the second transition state in the aqueous cleavage of the Si-N bond of Si(OSiH3)2(OH)-NHSiH3 (a cluster model of silicon oxynitride) by water, 3 further explicit waters, in pure water, associative path; at this point: H transfer by ωB97M-V/SMD//B3LYP-D4 → Si-N WBO (bond to leaving group) 0.76, charge of the central Si in Knizia's intrinsic atomic orbital scheme 1.82 e, intrinsic atomic orbital (IAO) charge of the departing nitrogen -1.18 e